DFT results

compound  symmetry  case  functional  remark  result
monoclinic MgBeSe$_{2}$  Cm  -  DFT-r2SCAN  -  average volume per atom 21.4 Å³ per atom
rhombohedral Be$_{3}$ZnS$_{2}$Se$_{2}$  R3m  biaxially strained by -4.5% in the (0001) plane, cell otherwise fixed  DFT-r2SCAN  -  ε$_{s}$ 7.5
monoclinic CrAgTe$_{4}$  P2/m  -  DFT-r2SCAN  not the ground state  lowest zone-center optical phonon frequency (negative if imaginary) 48.87 cm⁻¹
rhombohedral Ba$_{2}$LaTaS$_{6}$  R$\bar{3}$  -  DFT-PBEsol  doubtful  harmonic average of the effective mass of holes over crystal directions 0.446 m_e
orthorhombic Sr$_{2}$ZnO$_{3}$  Imm2  -  DFT-HSE06  doubtful: two programs disagree under PBEsol  calculated lowest direct band-gap energy E$_{dir}$ 3.607 eV
L11 PtCu  R-3m  +3% biaxial strain in the (11-20) plane  MEAM (force field)  -  average volume per atom 14.3 Å³ per atom
hexagonal MoRu$_{2}$Ni  P$\bar{6}$m2  P = 4.5 GPa  r²SCAN+rVV10  -  average volume per atom 13.1 Å³ per atom
IrCu3  Pmm2  -  revTPSS  doubtful  average Fermi velocity 3.803 10⁵ m/s